- TaW6Mo (Cmmm), Pb substituting for Mo, 1 in 4: rev-vdW-DF2 (remark: doubtful: it includes the strain energy of another functional's geometry) substitution energy 4.2 eV
- B1 AlN, As_{Al} defect, 1 in every 27 substituted: PET-OMat-S (machine-learned potential) substitution energy 5.9 eV
- YNi2Zn3 intermetallic (No. 191), Hf_{Y} defect, 1 in every 6 substituted: SevenNet-l3i5 (machine-learned potential) substitution energy 0.8 eV
- Ba3MnSb2O9 (P-3m1), Sn substituting for Sb, 1 in 4: DFT (r2SCAN) substitution energy -0.5 eV
- USeO5 (No. 11), P_{O} defect (site 1 of 3), 1 in every 20 substituted: MACE-MPA-0 (machine-learned potential) (remark: doubtful: it includes the strain energy of another functional's geometry) substitution energy 4.2 eV
- ζ′-Au5Sn, Lu_{Au} defect (next to 10 Au and 2 Sn), 1 in every 20 substituted: r²SCAN+D3(BJ)-ATM (remark: doubtful: it includes the strain energy of another functional's geometry) substitution energy -2.3 eV
- Mg3TiRh4 intermetallic (No. 123), Au_{Rh} defect, 1 in every 16 substituted: hybrid DFT (HSE06) substitution energy 0.2 eV
- WCr4Al intermetallic (No. 216), Mn_{Cr} defect, 1 in every 16 substituted: hybrid DFT (HSE06) (remark: doubtful: it includes the strain energy of another functional's geometry) substitution energy 0.8 eV